First-principles data

r2SCAN+rVV10 gives C2H8Cl2N4NiS2 (Cc) an E$_{VBM}$ − E$_{VBM}$(opposite spin) of 0.28 eV and a CBM offset between the two spin channels of 2.22 eV.
r2SCAN meta-GGA predicts that Ca4HoO(BO3)3 (Cm) has a B$_0$ of 111 GPa.
r2SCAN meta-GGA predicts that ThPtIn (P-62m) has an absorptive part ε$_2$ of the interband dielectric function averaged from 800 to 2500 nm of 29.
r2SCAN meta-GGA gives VNiRhPt (I-4m2) a L* value of 87, a CIE a* of -1, a CIE 1976 b* coordinate of -2 and a CIELAB chroma C* of 3.
r2SCAN shifted to the HSE06 gap gives Er1 K1 P2 S7 (#14) (remark: 4f levels left out) a photon energy at which the direct absorption coefficient reaches 1 μm⁻¹ of 3.84 eV, a calculated E$_{onset}$ − E$_g$ of 0.10 eV, a photon energy at which the direct absorption coefficient reaches 10 μm⁻¹ of 4.17 eV, an absorption coefficient at 589 nm from direct transitions of 0.00 per μm and an ideal solar cell efficiency for a 0.5 μm thick absorber with direct absorption only of 0.2 %.
r2SCAN meta-GGA gives B2 C1 Fe2 Y1 (#139) an absorptive part of the interband relative permittivity at 3 eV of 13 and an absorptive part of the interband relative permittivity at 5 eV of 6.6.
r2SCAN meta-GGA gives Ga2 In1 Pt1 (#63) an enthalpy of formation of -0.43 eV atom⁻¹.
r2SCAN+rVV10 predicts that Br6 Ca1 I2 Pb3 (#12) has a closest Ca–Br contact distance of 2.88 angstrom, a closest Pb–Br contact distance of 3.03 angstrom and a closest Pb–I contact distance of 3.17 angstrom.
r2SCAN meta-GGA gives HfPd9Cu2 (P4/mmm) a closest Pd–Cu contact distance of 2.69 angstrom, a NN Pd–Pd separation of 2.72 angstrom and a closest Hf–Pd contact distance of 2.78 angstrom.
r2SCAN+rVV10 shifted to the HSE06 gap gives In1 P1 S3 Se1 (#1) a long-wavelength index of refraction of 2.41, an optical permittivity ε$_{opt}$ of 5.83, a n at 589 nm of 2.56, a Δn(λ → ∞) of 0.097, a 589 nm birefringence of 0.108 and a reciprocal dispersive power of 13.
r2SCAN+rVV10 shifted to the HSE06 gap predicts that Hg1 S4 Sb2 (#12) has a long-wavelength index of refraction of 3.15, an optical permittivity ε$_{opt}$ of 9.93, a n at 589 nm of 3.72, a Δn(λ → ∞) of 0.330, a 589 nm birefringence of 0.544 and a photon energy at which the direct absorption coefficient reaches 1 μm⁻¹ of 2.27 eV.
r2SCAN meta-GGA predicts that C2 S1 Sc6 Se3 (#12) has an enthalpy of formation of -1.62 eV atom⁻¹.